isolated neutral Si–Ru atom pair, lowest state found, E_int/V_nn, with V_nn the nuclear repulsion energy by scalar-relativistic r2SCAN (remark: not checked against measurements) -> φ(r = 0.5 Å) 0.0652, φ(r = 0.6 Å) 0.0446, φ(r = 0.7 Å) 0.0316, φ(r = 0.8 Å) 0.0227, φ(r = 0.9 Å) 0.0160, φ(r = 1 Å) 0.0110
Mo 3-atom cluster on α-cristobalite SiO2(101) with 4.9 F per square nanometre, most stable of the structures adsorbed flat by r2SCAN+rVV10 (remark: the flat form isn't level) -> closest Mo···Mo contact within the cluster 2.09 Å, distance to the nearest surface F atom 2.22 Å, Σq_Bader over the cluster atoms 0.87 e, cluster-projected net spin moment, Hirshfeld scheme 1.9 μ_B, E_adh, frozen free-cluster reference (positive = bound) 1.58 eV
elementary step *MoO2Cl2 + *BH2 → *MoO2Cl + *BH2Cl on the Mo(321) surface by RPBE//rev-vdW-DF2 (remark: this method puts whole depositions too far uphill) -> reaction energy with each species adsorbed separately 0.75 eV
one extra H2O molecule (intact or dissociated into two OH groups) in low-density a-InGaZnO4 (5.24 g/cm³), at a site beside a void where it rests at charge 0 as two hydroxyls, with O bonded to Ga at 1.89 Å, In at 2.20 Å, and O bonded to Zn at 2.11 Å, Zn at 2.12 Å, In at 2.28 Å by HSE06 (relaxed in HSE06) (remark: a learned potential made the glass; not checked against measurements, and a related check on crystals missed; one site in one model; includes a lasting rearrangement of the glass) -> energy difference ΔE (two hydroxyls minus intact molecule) -0.17 eV
cobalt disilicide (Fm-3m), substitutional F (F_Si) in the off-centre configuration by r²SCAN (remark: not checked against measurements) -> formation energy above that of the most favorable F site, at the Co-rich extreme where the formation energy of a native defect falls to zero 0.76 eV, formation energy above that of the most favorable F site, at the Si-rich extreme where the formation energy of a native defect falls to zero 2.16 eV, E_f − E_f,min for F sites at mid-range chemical potentials 1.46 eV
amorphous In-Ga-Zn oxide (In:Ga:Zn = 4:2:3), In atom (bonded to 6 O; 3.97 Å from the defect) at interstitial H (charge +1; as a hydroxyl; nearest metals Zn at 2.4 Å, Zn at 2.5 Å, Ga at 2.6 Å, In at 2.7 Å and In at 2.8 Å) by r²SCAN (remark: such values missed their lab check, which had only other elements; a learned potential made the glass; the sign means little, as η is near 1) -> ¹¹⁵In quadrupole coupling C_Q (eQV_zz/h) -150 MHz, quadrupolar asymmetry 0.92
a-Si4O5N2, one Ne atom, lowest-energy interstitial site of one cell, centre 2.79 Å from the nearest pristine host atom, shortest contact with the host Ne···O 2.82 Å by r2SCAN+rVV10 (remark: not checked against measurements; a learned potential made the glass) -> incorporation energy relative to the isolated gas species (negative if bound) -0.15 eV, zero-point vibrational energy (ZPVE) correction to the solution energy 0.01 eV
amorphous oxide with a metal composition of In:Ga:Zn = 1:2:1, In atom (bonded to 4 O; to 5 O without the defect; 1.78 Å from the defect) at an O vacancy (charge +2; the missing O was bonded to 1 In and 2 Ga; nearest metals In at 1.8 Å, Ga at 2.1 Å, Ga at 2.9 Å, Zn at 3.2 Å and Ga at 3.3 Å) by LAK on r2SCAN geometries (remark: such values missed their lab check, which had only other elements; a learned potential made the glass) -> ¹¹⁵In quadrupole coupling C_Q (eQV_zz/h) -362 MHz
dissociative electron attachment to gas-phase SiH2(NCO) forming NCO⁻ and SiH2 by PBE0-D3(BJ)//ωB97X-D3(BJ) (remark: not checked against measurements) -> 0 K thermochemical threshold energy 0.77 eV
SiO2 on (110)-oriented Si, Si atom (bonded to 4 Si at 2.33 to 2.38 Å; 2.9 Å into the Si from the interface) in a stack by HSE06 ΔSCF (remark: atoms' shifts narrowly missed their lab check; one small model of the interface; the frozen core made Si's shifts 12% too large in test molecules) -> Si 2p binding energy shift relative to the average inside the Si layer -0.01 eV
anatase TiO2 co-doped with 2 Y on Ti and 2 F on O sites per 8 formula units, energetically most favorable arrangement found, stress-free cell (P-1) by r2SCAN+rVV10 (remark: not checked against measurements; the anatase cell is partly reconstructed) -> O contribution to the valence band maximum 0.97, Ti contribution to the conduction band minimum 0.98
Mg-substituted wurtzite ZnO (33.3% cation-site substitution), zero stress, single Zn32Mg16O48 SQS, monodomain state by LDA (remark: the same calculation in r2SCAN+rVV10 missed its lab check) -> piezoelectric charge constant d33 14.7 pm/V, piezoelectric charge constant d31 -6.9 pm/V, piezoelectric charge constant d15 -11.9 pm/V, d33,f of a substrate-clamped film along the c axis 7.02 pm/V
bilayer of α-In2Se3-type In2S3 (fourfold side down) on α-In2Se3-type In2S3 (fourfold side up) midway between AcBbA BcCaB and AcBbA CaAbC stacking, stacking listed bottom to top, anions in uppercase by r2SCAN+rVV10 (remark: not checked against measurements; a layer's own planes slip at some shifts, so it may keep its form only by symmetry) -> interlayer sliding energy measured from the AcBbA BcCaB registry 20.21 meV per unit cell, interlayer gap Δz between the interfacial atomic planes 3.165 Å
F-43m 3C-SiC with 0.926% As occupancy of the C site (4.5×10²⁰ cm⁻³), periodic dopants in charge state q = 0, undoped lattice parameters from r2SCAN, w/o SOC by LAK on r2SCAN geometries (remark: the same calculation in HSE06 missed its lab check) -> E_F − E_V 2.330 eV, conduction-electron optical mass m_opt 0.335 m_e, unscreened plasma frequency 1.36 eV
gas-phase reaction Ir(EtCp)(CO)2 + NH3 → Ir(NH2)(CO)2 + EtCpH by CCSD(T)//PBE0-D3(BJ) (remark: not checked against measurements; the saddle lies below the separated products; the barrier from the reactants' complex may be much higher) -> ΔH‡ (298 K), one step, relative to separated reactants 118.7 kJ mol⁻¹
a-ZrO2, one Ar atom by rev-vdW-DF2 on r2SCAN+rVV10 geometries (remark: not checked against measurements; a learned potential made the glass) -> median over 5 cells of the minimum solution energy (relative to the free gas, negative if bound) 1.35 eV
reaction Ru(Cp)* + O* → Ru* + cyclo[CH(O)CHCHCHCH]* on Ru(10-15) by r2SCAN+rVV10//rev-vdW-DF2 (remark: the same calculation in rev-vdW-DF2 missed its lab check; the saddle is only one stage's, and another may be higher; the barrier may be far too high, as the path may not begin at the reactant's lowest pose; DFT didn't follow the whole path) -> E_a relative to separately adsorbed reactants 2.53 eV
pristine MgO(100) after adsorption of 2.8 HBr/nm², removal of one surface atom as MgBr2(g), 1.41 nm² slab cell by r2SCAN+rVV10 (remark: not checked against measurements; a rebuilt layer, which a real surface needn't reach; an upper bound) -> removal energy at the easiest site found, with any ligands taken from the surface 3.40 eV
wurtzite ZnO (P63mc), Cu on Zn's site next to N on O's site, charge 0, spin 1, about C1 symmetry, nucleus: Zn with 1 N at 1.96 Å and 3 O at 1.97 to 2.00 Å, 3.16 Å from the atom with the most spin by HSE06 (remark: the isotropic part lacks core polarization) -> isotropic part of the zinc-67 hyperfine coupling -10.6 MHz, Zn-67 anisotropic HFCC A_dip (A∥ = A_iso + 2A_dip) 1.07 MHz
isolated Co atom on a suspended pristine 1T-HfS2 monolayer by rev-vdW-DF2 on r2SCAN+rVV10 geometries (remark: not checked against measurements) -> barrier to cross the sheet from its landing position 2.24 eV
a-GaZnO (Ga:Zn = 1:1), O vacancy (charge +1; the missing O was bonded to 2 Ga and 1 Zn; nearest metals Ga at 1.8 Å, Zn at 2.5 Å, Ga at 2.7 Å, Zn at 3.6 Å and Ga at 3.7 Å) by HSE06 on r2SCAN geometries (remark: not checked against measurements; a learned potential made the glass; this form is never the stable one in HSE06) -> In, Ga and H hyperfine-induced ESR width (SD of the full spectrum about its centre) 142.1 mT, rms EPR linewidth ΔB_rms (whole pattern, In, Ga and H hyperfine structure, top-contributing nucleus left out) 3.5 mT, fractional spin participation ratio in a supercell of approximately 160 atoms 0.018
hydrogen interstitial defect in a-In-Ga-O, In/Ga = 1/2, 180-atom model no. 1 by HSE06 (relaxed in HSE06) (remark: a learned potential made the glass; the activation energy is too high, to judge by measurements; the highest saddle's energy is only estimated) -> E_m (long-range, from the deepest site), q = +1 1.49 eV
one aluminum atom incorporated at the tantalum lattice site 4.0 Å below the Al3Ta (110) surface terminated by aluminum by r2SCAN+rVV10 on rescaled rev-vdW-DF2 geometries (remark: the same calculation in rev-vdW-DF2 missed its lab check on pure metals) -> ΔE_sub (Al from Al(s), Ta to Ta(s)) 2.29 eV
CH2OH* → CHOH* + H* on the N-terminated ε-TaN(10-11) surface by rev-vdW-DF2 (remark: not checked against measurements) -> reaction energy with each species adsorbed separately -0.54 eV
gaseous IrH2⁻, singlet, anion of: iridium dihydride by r2SCAN-D4//ωB97X-D3(BJ) (remark: a ground state's spin is unsure) -> S–T gap E_triplet − E_singlet (without ZPVE) 0.21 eV
beta-silicon nitride (P63/m), silicon-site niobium, N↑ − N↓ equivalent to 1 μB at q = -2 and 0 μB at q = -3 by DD-r2SCAN (remark: one charge is never the lowest (negative U); one vibration describes it poorly; such barriers missed their lab check, and real ones can be far lower) -> classical thermal barrier for electron capture from the 1D configuration-coordinate model, starting charge state -2 0.33 eV
Cl substituting for Ni at the metastable form of the coincidence interface of NiAl(110) with N-terminated wurtzite AlN(000-1), one solute atom per 0.93 nm², with AlN strained 3.7% and -2.7% to fit a 8:11 surface-cell match at 12.4° rotation by r²SCAN (remark: this method missed its lab check; an idealized interface, with no sites tried inside the AlN; the clean interface may be only metastable; the conductor would break within itself first; the fracture surfaces are metastable) -> Rice-Wang strengthening energy per solute atom (positive = strengthening, negative = embrittling), solute remaining on the NiAl surface -2.98 eV, change in Griffith work of interfacial separation due to the solute, per unit area, solute on the NiAl free surface after cleavage -0.51 J m⁻²
α-alumina, interstitial iridium atom, N↑ − N↓ equivalent to 0 μB at q = -1 and 1 μB at q = -2 by DD-r2SCAN + one-dimensional multiphonon theory with HSE06 coupling (remark: the same atoms are lower as another defect; one vibration describes it poorly; such values missed their lab check badly, and real capture can be far faster) -> electron capture cross section by direct multiphonon emission at room temperature for the defect in charge state -1 2.5e-17 cm²
amorphous HfO2 surface with an OH density of 6.7 nm⁻², reaction O-H* + HfCp(NMe2)3 → O-Hf(C5H5)(NMe2)2* + HNMe2 (HfCp(NMe2)3 = (cyclopentadienyl)tris(dimethylamido)hafnium) at a full inhibitor layer of aniline (bound by aniline + OH* → C6H6N* + H2O; 4.2 per nm²), in-plane cell area 1.19 nm² by optB88-vdW//r2SCAN+rVV10 (remark: not checked against measurements; a spectator ligand has slipped on or left its metal; a surface atom is drawn up, over an unknown barrier; one patch of a glass that a learned potential made) -> energy change of reaction from isolated reactants to adsorbed products 0.48 eV
HBr on the fully Si–H terminated Si(110) surface, molecular adsorbate, areal density 0.80 nm⁻² by r2SCAN+rVV10 -> slab deformation energy 0.00 eV, ΔE_def of the adsorbate 0.00 eV, interaction term of the adsorption energy, with adsorbate and surface in their deformed geometries -0.15 eV, adsorption energy contribution from nonlocal vdW correlation -0.09 eV, adsorption-induced change in zero-point energy 0.02 eV, maximum harmonic frequency of the adsorbate 2500 1/cm
sublimation 1/2 Ga2(C8H15N2)2(Et)4(s) → GaC12H25N2(g) (C8H15N2 has SMILES CCC(C)N=C1CCC[N-]1), hypothetical molecular crystal, P21/c, primitive cell containing 2 f.u., structure prototype: the Al analog by r2SCAN-D4//rev-vdW-DF2 (remark: the same calculation in rev-vdW-DF2 missed its lab check on differences between like compounds) -> static sublimation energy without vibrational contributions 120.1 kJ mol⁻¹, heat of sublimation at 298 K 114.6 kJ mol⁻¹
isolated neutral N–Mn atom pair, lowest electronic state found, positive when Mn carries the partial positive charge by scalar-relativistic r2SCAN -> dipole moment at R = 0.9 Å -2.21 D, dipole moment at R = 1 Å -1.34 D, dipole moment at R = 1.1 Å -0.38 D, dipole moment at R = 1.2 Å 0.55 D, dipole moment at R = 1.3 Å 1.39 D, dipole moment at R = 1.4 Å 2.39 D